r2SCAN ΔSCF run on amorphous In-Ga-Zn-O (In:Ga:Zn = 1:1:2), O atom (neighbours Zn at 2.03 Å (which has 3 O), In at 2.11 Å (4 O), In at 2.19 Å (6 O), In at 2.25 Å (6 O); 2.56 Å from the defect) at interstitial H (charge -1; as H on metal; nearest metals Zn at 1.7 Å, In at 2.0 Å, Zn at 2.5 Å, Ga at 3.1 Å and Zn at 3.1 Å) (remark: not checked against measurements; a learned potential made the glass; usually not the lowest form at this charge; without the cell's charged background, about 0.2 eV higher per unit of positive charge) finished: XPS chemical shift ΔEb of the O 1s level relative to its mean in the defect-free film = -0.35 eV
hybrid DFT (HSE06) run on beta-Ga2O3 (C2/m), interstitial C, charge +3, spin 1/2, about Cs symmetry, nucleus: Ga with 6 O at 1.91 to 2.11 Å, 4.84 Å from the atom with the most spin, mean of 2 alike (remark: this charge is never the stable one; the isotropic part lacks core polarization) finished: ⁶⁹Ga A-tensor eigenvalue of least magnitude = 14.9 MHz, intermediate-magnitude principal value of the ⁶⁹Ga hyperfine tensor = 14.9 MHz, largest-magnitude principal value of the ⁶⁹Ga hyperfine tensor = 17.1 MHz
LAK + Boltzmann transport with a constant relaxation time run on Pt3Sb (I4/mmm), r2SCAN-relaxed structure (remark: the same calculation in r2SCAN missed its lab check on Hall coefficients for a constant mean free path; so anisotropic that a polycrystal's value can lie far from the mean) finished: ordinary low-field Hall coefficient RH for B ∥ a at 295 K (negative for electrons) = 22.6 ×10⁻¹⁰ m³/C, 295 K low-field ordinary Hall coefficient (B along c, electrons negative, holes positive) = 14.3 ×10⁻¹⁰ m³/C, direction-averaged initial slope dρ_H/dB of the ordinary Hall resistivity at 295 K (negative if electron-like) = 19.8 ×10⁻¹⁰ m³/C
DFT (r2SCAN) run on amorphous In-Ga-Zn-O (In:Ga:Zn = 5:1:3), In atom (bonded to 6 O; 3.89 Å from the defect) at an O vacancy holding one H (charge +1; as H on metal; the missing O was bonded to 2 In, 1 Ga and 1 Zn; nearest metals In at 2.0 Å, In at 2.2 Å, Zn at 2.5 Å, Ga at 2.8 Å and Zn at 3.6 Å) (remark: such values missed their lab check, which had only other elements; a learned potential made the glass; the structure isn't a minimum in HSE06) finished: ¹¹⁵In quadrupolar coupling constant C_Q = 100 MHz, asymmetry parameter η of the electric field gradient tensor = 0.86
LAK on r2SCAN geometries run on a-InGaZnO4 (low density, 5.53 g/cc), Ga atom (neighbours O at 1.81, 1.82 and 1.83 Å; nearest metal Ga at 2.64 Å; 2.44 Å from the defect) at an O vacancy holding one H (charge 0; as H on metal; the missing O was bonded to 1 In and 2 Ga; nearest metals Ga at 1.6 Å, In at 2.1 Å, Ga at 2.4 Å, In at 3.5 Å and Zn at 3.5 Å) (remark: a learned potential made the glass; this form is never the stable one in HSE06) finished: s-channel spin population in the atom's projector augmented-wave sphere = 0.021 electrons, on-site p spin magnetisation within the PAW radius = 0.056 electrons, d-orbital spin population in the atom's PAW sphere = 0.021 electrons
BEEF-vdW on rev-vdW-DF2 geometries run on W(110) (clean surface), ordered monolayer of the carboxylic acid C19H38O2 (R-COOH → RCOO* + ½ H2, R = octadecyl), coverage 3.54 molecules nm⁻², 1 per surface cell (remark: not checked against measurements) finished: work function of the bare surface = 5.06 eV
PBE0-D3(BJ) run on gas-phase reaction La(NMe2)3 + NH3 → La(NH2)(NMe2)2 + HNMe2 finished: imaginary frequency of the transition state (absolute value) = 1218 cm⁻¹, dTS(N-H), breaking bond = 1.278 Å, dTS(La-N), breaking bond = 2.507 Å, forming N-H bond length in the transition state = 1.350 Å, forming La-N bond length in the transition state = 2.550 Å
r2SCAN+rVV10 run on AlMe2Cl adsorbed on bare Ge(111), with adatoms and rest atoms (2×2), adsorbed without dissociation, 0.60/nm² finished: shortest adsorbate–surface Al–Ge distance = 2.60 Å, largest Δd(Al-Cl) on adsorption = 0.099 Å, largest Δd(Al-C) on adsorption = 0.027 Å
hybrid DFT (HSE06) run on dangling bond on a Si atom back-bonded to three Si atoms, with H added, near the interface between HfO2 and Si(001), 0.7 Å deep in Si, interface 2, bottom Si(001)/HfO2 interface (remark: one site in one model; a lower structure may be missing; this method missed its lab check) finished: binding energy referenced to interstitial hydrogen 7.9 Å inside the silicon (positive when bound, Fermi level at the silicon valence band edge) = 1.99 eV, energy released on capture of an interstitial H atom from 7.9 Å inside the Si with the Fermi level midway between the VBM and CBM of Si = 2.04 eV, hydrogen binding energy relative to its interstitial position 7.9 Å into the silicon (Fermi energy at the conduction-band minimum of Si, positive if favourable) = 1.40 eV
RPBE run on gallium arsenide (F-43m), pure shear stress on the (110) plane in the [1-10] direction finished: true shear stress τ at γ = 1.4% = 0.39 GPa, true shear stress τ at γ = 3.5% = 0.98 GPa, true shear stress τ at γ = 7% = 1.93 GPa, true shear stress τ at γ = 10.5% = 2.83 GPa, true shear stress τ at γ = 14% = 3.66 GPa, true shear stress τ at γ = 17.5% = 4.39 GPa
CCSD(T)//ωB97X-D3(BJ) run on gas-phase ion-pair formation e⁻ + GeHMe → GeMe⁺ + H⁻ + e⁻ (remark: not checked against measurements) finished: thermochemical threshold at 0 K = 9.20 eV
DFT (r2SCAN) run on an extra F atom in amorphous Ti42Si8N50, in one cell, at the most stable site, with nearby atoms Ti 2.10, Ti 2.17, Ti 2.17, Ti 2.46 Å away, without zero-point energy (remark: not checked against measurements; a most stable site has a host atom moved to another place, and a lower one may have been missed; a learned potential made the glass) finished: dissolution energy per atom from gaseous F2 at the most stable site = -4.38 eV
LAK on r2SCAN geometries run on amorphous In-Ga oxide (In:Ga = 2:1), In atom (bonded to 6 O at 2.13 to 2.55 Å), defect-free, quenched sample 1 (remark: such values missed their lab check, which had only other elements; a learned potential made the glass) finished: ¹¹⁵In quadrupolar coupling constant C_Q = 181 MHz
HSE06 on r2SCAN+rVV10 geometries run on monoclinic ZrO2, space group P21/c, doped with magnesium (3.12% of cation sites) and containing 1.56% compensating oxygen vacancies, on a (001) polar-phase template at 0% epitaxial strain, in its own energetically favored orientation, one Zr31MgO63 quasirandom configuration (remark: not checked against measurements) finished: calculated band-gap energy (counting any defect levels) = 5.2 eV
transition-state theory on rev-vdW-DF2//r2SCAN+rVV10 run on bare (111) face of copper, reaction AlEt3 → C6H14Al* + H* (by C-H scission; AlEt3 = triethylaluminium), 0.88 nm² surface unit cell, gas-phase pressure of 10 Pa (remark: this method missed its lab check on sticking probabilities; crowded by its periodic images) finished: Arrhenius activation energy at 250 °C, relative to the adsorbed state = 0.80 eV, log10 k_fwd (k_fwd in s⁻¹, adsorbed reactant) at 250 °C = 5.6, base-10 logarithm of the reverse rate coefficient in s⁻¹ at 250 °C = 8.1, log10 of the reaction probability per impingement at T = 250 °C = -3.4
DFT (r2SCAN) run on a random wurtzite Zn0.833Cd0.167O alloy finished: average Bader charge of Zn = 1.29 e, average Bader charge of Cd = 1.21 e, average Bader charge of O = -1.28 e